Formula	Symmetry	System	Functional	Remark	Result
fcc Ag(110)/orthorhombic TlF(001), lattice match 3	-	-	r²SCAN+rVV10 with HSE06 band edges	this method failed a lab check: a barrier's change between two metals on one substrate	n-type Schottky barrier 0.881 eV; p-type Schottky barrier 2.61 eV
tetragonal K$_2$MgH$_4$(001) on cubic BaSnO$_3$(100)	-	-	r²SCAN+rVV10	-	work per unit area to separate the interface into two free surfaces 2.03 J m-2; shortest distance across the interface 1.92 angstrom; dipole-induced potential shift at the interface -2.56 eV
cubic LaH$_2$(111) on fcc Cu(100), lattice match 3	-	-	r²SCAN+rVV10	-	work per unit area to separate the interface into two free surfaces 1.98 J m-2; shortest distance across the interface 1.74 angstrom; work function of LaH$_2$ minus that of Cu -1.99 eV
tetragonal RbAgO(110) on monoclinic Nb$_2$O$_5$(100), lattice match 2	-	-	r²SCAN+rVV10	-	work per unit area to separate the interface into two free surfaces 1.11 J m-2; shortest distance across the interface 2.17 angstrom; dipole-induced potential shift at the interface -4.42 eV
P63/mmc Zr(0001) on Pm-3m HfIr3(111)	-	-	r²SCAN+rVV10	-	work per unit area to separate the interface into two free surfaces 5.40 J m-2; shortest distance across the interface 2.68 angstrom; work function of Zr minus that of HfIr$_3$ -0.521 eV
B2 TbMg(100) on antifluorite Li$_2$O(111)	-	-	r²SCAN+rVV10	this method failed a lab check: work of separation	work per unit area to separate the interface into two free surfaces 0.699 J m-2
MgI$_2$/PtSSe heterobilayer	-	-	r²SCAN+rVV10 with HSE06 band edges	-	conduction band discontinuity ΔE$_c$ (positive if higher in MgI$_2$) 1.36 eV
orthorhombic NiSi(001)/grossite CaAl$_4$O$_7$(110)	-	-	r²SCAN+rVV10 with HSE06 band edges	this method failed a lab check: a barrier's change between two metals on one substrate	n-type Schottky barrier 1.54 eV; p-type Schottky barrier 4.34 eV
NbC(100)/ML GaSe contact	-	-	r²SCAN+rVV10	-	work of adhesion W$_{adh}$ for rigid separation 0.593 J m-2; sheet-to-surface distance 2.96 angstrom; WF of the contact 3.71 eV; vacuum level shift on adding the 2D layer 0.0262 eV
Fm-3m Pt(100) on Imma Zn2SnO4(001) [spinel (100)]	-	-	r²SCAN+rVV10	this method failed a lab check: work of separation	work per unit area to separate the interface into two free surfaces 1.92 J m-2
tetragonal Nb$_5$Te$_4$(110) on bcc W(100)	-	-	r²SCAN+rVV10	-	work per unit area to separate the interface into two free surfaces 2.48 J m-2; shortest distance across the interface 2.58 angstrom; work function of Nb$_5$Te$_4$ minus that of W -0.207 eV
tetragonal Sn(110) on β-YSF(10$\bar{1}$0), lattice match 3	-	-	r²SCAN+rVV10	this method failed a lab check: work of separation	work per unit area to separate the interface into two free surfaces 0.389 J m-2
monoclinic Ca$_4$OSe$_3$	No. 4	spin-paired calculation	r²SCAN	-	formation energy per atom -2.33 eV per atom
CaBe2Ge2-type Ir$_2$GdSi$_2$	-	-	r²SCAN	-	formation energy per atom -1.12 eV per atom
Mg on amorphous SiO2	-	-	r²SCAN with HSE06 band edges	a learned potential made the glass; doubtful	p-type Schottky barrier 5.87 eV
D0a TaNi$_3$(010) on tetragonal KGa$_3$(112)	-	-	r²SCAN+rVV10	this method failed a lab check: work of separation	work per unit area to separate the interface into two free surfaces 3.02 J m-2
cubic ScAs(100) on tetragonal GeO$_2$(100)	-	-	r²SCAN+rVV10	-	shortest distance across the interface 2.14 angstrom; dipole-induced potential shift at the interface -2.17 eV
P63/mmc Cr2AlC(0001) on R3m InSe(0001), fit 2	-	-	r²SCAN+rVV10	-	shortest distance across the interface 2.37 angstrom; dipole-induced potential shift at the interface -0.557 eV
TiO$_2$(112) [I4$_1$/amd] on monoclinic Lu$_2$WO$_6$(100)	-	-	r²SCAN+rVV10	-	work per unit area to separate the interface into two free surfaces 1.41 J m-2; shortest distance across the interface 1.95 angstrom; dipole-induced potential shift at the interface 1.26 eV
rhombohedral Ni$_2$MgSbO$_6$	No. 146	-	r²SCAN+rVV10	-	total magnetic moment per atom 0.00 μ_B/atom
I4/mmm ZrH2(112) on Pnna SnWO4(010)	-	-	r²SCAN+rVV10	-	shortest distance across the interface 1.97 angstrom; dipole-induced potential shift at the interface -0.569 eV
Cu/CdZnTe$_2$(110) Schottky junction	-	-	r²SCAN	-	specific interfacial energy 0.972 J m-2
cubic RbAu(110) deposited on hexagonal MoSe$_2$(0001)	-	-	r²SCAN+rVV10 with HSE06 band edges	-	valence band discontinuity ΔE$_v$ (positive if higher in RbAu) 1.63 eV; conduction band discontinuity ΔE$_c$ (positive if higher in RbAu) 0.406 eV
In$_3$Ti–amorphous Al$_2$O$_3$ interface	-	-	r²SCAN	a learned potential made the glass	vacuum work function of the separated metal slab 4.06 eV; work of adhesion W$_{ad}$ for rigid separation 0.603 J m-2
P-4m2 InGaSb2(001) [zincblende (100)] on Fm-3m NaF(100)	-	-	r²SCAN+rVV10	-	work per unit area to separate the interface into two free surfaces 0.295 J m-2; shortest distance across the interface 2.08 angstrom; dipole-induced potential shift at the interface 2.09 eV
cubic SrTl(111) on fcc Au(111)	-	-	r²SCAN+rVV10	-	work per unit area to separate the interface into two free surfaces 1.97 J m-2; shortest distance across the interface 2.83 angstrom; work function of SrTl minus that of Au -1.67 eV
orthorhombic Sb$_2$Se$_3$(100) deposited on trigonal BaMg$_2$Sb$_2$(0001)	-	-	r²SCAN+rVV10 with HSE06 band edges	-	valence band discontinuity ΔE$_v$ (positive if higher in Sb$_2$Se$_3$) -1.12 eV; conduction band discontinuity ΔE$_c$ (positive if higher in Sb$_2$Se$_3$) -0.945 eV
C49 ZrSi$_2$(010) on InSe(0001) [P6$_3$/mmc]	-	-	r²SCAN+rVV10	-	shortest distance across the interface 2.71 angstrom; dipole-induced potential shift at the interface -0.238 eV
orthorhombic Sb$_2$S$_3$(100) on cubic BaF$_2$(110), lattice match 2	-	-	r²SCAN+rVV10	-	work per unit area to separate the interface into two free surfaces 0.259 J m-2; shortest distance across the interface 2.21 angstrom; dipole-induced potential shift at the interface 1.17 eV
P42/mnm MnF2(100) on C2/c BiVO4(110)	-	-	r²SCAN+rVV10	-	work per unit area to separate the interface into two free surfaces 0.676 J m-2; shortest distance across the interface 2.03 angstrom; dipole-induced potential shift at the interface 0.903 eV
fcc Ag(100)/tetragonal Cs$_2$HgO$_2$(001)	-	-	r²SCAN+rVV10 with HSE06 band edges	this method failed a lab check: a barrier's change between two metals on one substrate	n-type Schottky barrier 2.61 eV; p-type Schottky barrier 0.802 eV
tetragonal Ag$_4$Cu$_5$(0 0 1)	No. 139	-	r²SCAN	-	work function Φ 4.19 eV